Computed values

Within r²SCAN, wurtzite-structure Ga0.75Sc0.25N with 12.5% of its cation sites occupied by Y (stress-free, Ga30Sc12Y6N48 SQS supercell, one configuration) (remark: not checked against measurements) is found to have an a-axis length of 3.368 Å and a unit-cell dimension along the c axis of 5.207 Å.